Compound  System  Method  Remark  Result
free-standing HfO2 slab (parent phase: polar orthorhombic Pca21, orientation: (011), cation layers: 8)  polar c axis, 3 NH substituting for O per face in a 37 Å² surface cell  r²SCAN+rVV10  not checked against measurements  percent change in the distance between cation planes 1 and 2 with respect to the bulk (counting from the positively polarized surface) -15.6 %; percent change in the distance between cation planes 2 and 3 with respect to the bulk (counting from the positively polarized surface) 4.7 %; percent change in the distance between cation planes 3 and 4 with respect to the bulk (counting from the positively polarized surface) 7.1 %; percent change in the distance between cation planes 4 and 5 with respect to the bulk (counting from the positively polarized surface) -3.9 %; percent change in the distance between cation planes 5 and 6 with respect to the bulk (counting from the positively polarized surface) -0.3 %; percent change in the distance between cation planes 6 and 7 with respect to the bulk (counting from the positively polarized surface) 4.8 %
free-standing Hf0.5Zr0.5O2 slab (parent phase: polar orthorhombic Pca21, orientation: (010), cation layers: 3)  polar axis: c, ordering: alternate Hf and Zr planes, adsorbates: none  r²SCAN+rVV10  this method missed its lab check; it may have no barrier to the lower form; only metastable  percent change in the distance between cation planes 1 and 2 with respect to the bulk (counting from the side with the higher vacuum level) 0.6 %; percent change in the distance between cation planes 2 and 3 with respect to the bulk (counting from the side with the higher vacuum level) -3.2 %
free-standing ZrO2 slab (parent phase: antipolar orthorhombic Pbca, orientation: (011), cation layers: 7)  pristine surface, indexed using lattice parameters 10.1, 5.3 and 5.1 Å  r²SCAN+rVV10  this method missed its lab check  Δd_1,2/d_bulk (cation layers counted from the surface, average of both surfaces) -10.0 %; Δd_2,3/d_bulk (cation layers counted from the surface, average of both surfaces) 2.8 %; Δd_3,4/d_bulk (cation layers counted from the surface, average of both surfaces) -0.1 %